{"formula": "bare Cu(111) slab", "case": "surface Cu atom (bonded to 9 Cu, and to O of the adsorbate; 0.1 Å above the adsorbate-free surface's top heavy atom) beside intact adsorbed acetylacetone (enol), θ = 1.14 nm⁻²", "xc": "PBEsol ΔSCF on r2SCAN+rVV10 geometries", "remark": "its lab check passed, but had no case like this", "EB(Cu 2p3/2) (EF = 0, calibrated to one experimental line) [eV]": 932.45, "Cu 2p3/2 BE shift from the substrate signal [eV]": -0.36}